Calculated properties

HSE06+BSE predicts that TeSe2 (P41212) has an optical transition energy (median) of 2.585 eV.

optPBE-vdW predicts that trigonal Ge₂Bi₂S₅ (P3̄m1, #164) (+2.4% biaxial strain in the (0001) plane) has an optical transition energy (median) of 2.705 eV, an energy relative to the unstrained structure of 8.051 meV/atom and a ⟨σ∥⟩ (tension positive) of 2.242 GPa.

rVV10 gives rhombohedral CO₂ (R3̄m, #166) (at 1.5 GPa) an optical transition energy (median) of 9.038 eV.

GGA-PBEsol gives Tl4CdHgS4 (P2/m) (on the lattice of Tl4CdHgSe4) an optical transition energy (median) of 3.478 eV.

GGA-PBEsol gives scheelite NbYO₄ an optical transition energy (median) of 7.882 eV.

GGA-PBEsol predicts that monoclinic Cu₂SiSe₃ (Cc, #9) has an optical transition energy (median) of 3.051 eV.

GGA-PBEsol gives trigonal Mg₂SiO₄ (P3̄m1, #164) (-1.5% uniaxial strain along [1-100]) an optical transition energy (median) of 11.85 eV, an energy relative to the unstrained structure of 1.170 meV/atom and a stress along the uniaxial loading direction (positive for tension) of -2.231 GPa.

r2SCAN+D3(BJ) predicts that monoclinic BiAsSb₂S₃Te₃ (Pm, #6) has an optical transition energy (median) of 2.254 eV.

rev-vdW-DF2 gives B3N2P (Fmm2) an optical transition energy (median) of 4.238 eV.

r²SCAN gives tetragonal AlTlPo₂ (I4/mcm, #140) (+3% biaxial strain in the (001) plane) an optical transition energy (median) of 3.297 eV, an energy relative to the unstrained structure of 7.392 meV/atom and a ⟨σ∥⟩ (tension positive) of 1.138 GPa.

GGA-PBEsol predicts that rhombohedral YNaK₂Cl₆ (R3̄, #148) has an optical transition energy (median) of 9.200 eV.

rev-vdW-DF2 gives ScInS3 (Cmc21) an optical transition energy (median) of 4.590 eV.

GGA-PBEsol predicts that Rb2TeO2F4 (I4/m) (-1.5% uniaxial strain along [100]) has an optical transition energy (median) of 11.01 eV, an energy relative to the unstrained structure of 0.365 meV/atom and a stress along the uniaxial loading direction (positive for tension) of -0.252 GPa.

DD-RSH-CAM gives 2H-WTe₂ (P6₃/mmc, #194) (at 4 GPa) an optical transition energy (median) of 3.947 eV.

GGA-PBEsol gives Hf2SiGeO8 (I-4m2) an optical transition energy (median) of 9.286 eV.

GGA-PBEsol gives orthorhombic CrSrO₄ (Pnma, #62) an optical transition energy (median) of 5.980 eV.

GGA-PBEsol predicts that tetragonal Nb₂TiCaO₈ (I4̄m2, #119) (on the lattice of CaZrNb2O8) has an optical transition energy (median) of 5.861 eV.

GGA-PBEsol predicts that trigonal AlGa₄InN₆ (P3, #143) (-1% uniaxial strain along [0001]) has an optical transition energy (median) of 7.153 eV, an energy relative to the unstrained structure of 1.184 meV/atom and a stress along the uniaxial loading direction (positive for tension) of -3.063 GPa.

GGA-PBEsol gives monoclinic Li₂Na₂Rb₂SbP (Pm, #6) an optical transition energy (median) of 2.765 eV.

LAK gives monoclinic OsO₄ (C2/c, #15) (at 1.5 GPa) an optical transition energy (median) of 6.590 eV.

G0W0+BSE gives Cd2BiSbO6 (R-3) an optical transition energy (median) of 6.128 eV.

r²SCAN gives rhombohedral NaBrF₂ (R3̄m, #166) (-2.4% biaxial strain in the (0001) plane) an optical transition energy (median) of 8.646 eV, an energy relative to the unstrained structure of 3.638 meV/atom and a ⟨σ∥⟩ (tension positive) of -1.153 GPa.

r²SCAN predicts that tetragonal AgBaSbO₄ (P4̄2c, #112) has an optical transition energy (median) of 8.104 eV.

TASK gives tetragonal VAsO₅ (P4/nmm, #129) an optical transition energy (median) of 7.033 eV.